Calculated properties

1. LaPtSn2 in Cmcm: r2SCAN meta-GGA position of the reflectivity dip 580 nm, reflectivity at the dip wavelength 47 %
2. Ta4GeSiC2 in P-6m2, No. 187: r2SCAN meta-GGA position of the reflectivity dip 700 nm, reflectivity at the dip wavelength 53 %
3. ScZrCu4Ga2 in P-6m2: r2SCAN meta-GGA position of the reflectivity dip 720 nm, reflectivity at the dip wavelength 40 %
4. Rh2MoZr3 in P4/mmm, No. 123: r2SCAN meta-GGA position of the reflectivity dip 390 nm, reflectivity at the dip wavelength 46 %
5. Cu4NiSc in F-43m, No. 216: r2SCAN meta-GGA position of the reflectivity dip 450 nm, reflectivity at the dip wavelength 44 %
6. InRh2Si2 in I4/mmm, No. 139: r2SCAN meta-GGA position of the reflectivity dip 560 nm, reflectivity at the dip wavelength 41 %
7. Ga2CuSc in Cmcm, No. 63: r2SCAN meta-GGA position of the reflectivity dip 440 nm, reflectivity at the dip wavelength 49 %
8. ZnPa2Si3 in P-6m2, No. 187: r2SCAN meta-GGA position of the reflectivity dip 670 nm, reflectivity at the dip wavelength 46 %
9. VRuBi in P4/nmm: r²SCAN+rVV10 position of the reflectivity dip 670 nm, reflectivity at the dip wavelength 54 %
10. CsCl-type HgMn in Pm-3m, No. 221: r2SCAN meta-GGA position of the reflectivity dip 560 nm, reflectivity at the dip wavelength 36 %
11. ScTiNiIr in F-43m: r2SCAN meta-GGA position of the reflectivity dip 480 nm, reflectivity at the dip wavelength 38 %
12. Al4PdCoY2 in Amm2, No. 38: r2SCAN meta-GGA position of the reflectivity dip 490 nm, reflectivity at the dip wavelength 50 %
13. Nb2Se3S in P3m1: r²SCAN+rVV10 position of the reflectivity dip 620 nm, reflectivity at the dip wavelength 31 %
14. Zn2Ir2LaB in P4/mmm, No. 123: r2SCAN meta-GGA position of the reflectivity dip 740 nm, reflectivity at the dip wavelength 41 %
15. Sn3PdSr in I4mm, No. 107: r2SCAN meta-GGA position of the reflectivity dip 750 nm, reflectivity at the dip wavelength 52 %
16. Sc3O2S2 in C2/m, No. 12: r2SCAN meta-GGA position of the reflectivity dip 560 nm, reflectivity at the dip wavelength 8 %
17. Pd12Sc3Sb in P4/mmm, No. 123: r2SCAN meta-GGA position of the reflectivity dip 690 nm, reflectivity at the dip wavelength 51 %
18. AlFe3Ti2 in P6_3/mmc, No. 194: r2SCAN meta-GGA position of the reflectivity dip 440 nm, reflectivity at the dip wavelength 54 %
19. Hf3CoPd2Al3 in P-62m: r2SCAN meta-GGA position of the reflectivity dip 460 nm, reflectivity at the dip wavelength 49 %
20. V3RbSb5 in P6/mmm, No. 191: r²SCAN+rVV10 position of the reflectivity dip 480 nm, reflectivity at the dip wavelength 39 %
21. Ni4AuSe8 in F-43m: r2SCAN meta-GGA position of the reflectivity dip 390 nm, reflectivity at the dip wavelength 41 %
22. Zn2CoMg in I4/mmm, No. 139: r2SCAN meta-GGA position of the reflectivity dip 670 nm, reflectivity at the dip wavelength 53 %
23. GaCuCa4 in I422, No. 97: r2SCAN meta-GGA position of the reflectivity dip 720 nm, reflectivity at the dip wavelength 70 %
24. Nb6CsS8 in P-3, No. 147: r2SCAN meta-GGA position of the reflectivity dip 610 nm, reflectivity at the dip wavelength 40 %